{"formula": "the reaction RhCp(CO)* → Rh(CO)* + (Cp)* on Rh(111)", "xc": "harmonic transition-state theory on r2SCAN+rVV10//rev-vdW-DF2", "remark": "the same calculation in rev-vdW-DF2 missed its lab check on barriers; DFT didn't follow the whole path; the slab's lower magnetic state isn't used", "log10 of the forward rate coefficient in s⁻¹ at 200 °C": 4.4, "log10 of the forward rate coefficient in s⁻¹ at 300 °C": 6.0, "log10 of the forward rate coefficient in s⁻¹ at 400 °C": 7.1, "log10 of the backward rate constant in site⁻¹ s⁻¹ at 300 °C and unit coverages": 5.6}
{"formula": "CF4* → CF3* + F* on Mo(110)", "xc": "harmonic transition-state theory on RPBE//rev-vdW-DF2", "log10 of the forward rate coefficient in s⁻¹ at 200 °C": -0.9, "log10 of the forward rate coefficient in s⁻¹ at 300 °C": 1.5, "log10 of the forward rate coefficient in s⁻¹ at 400 °C": 3.2, "log10 of the backward rate constant in site⁻¹ s⁻¹ at 300 °C and unit coverages": -7.9, "log10 of the reactive sticking probability at 300 °C": -13.9}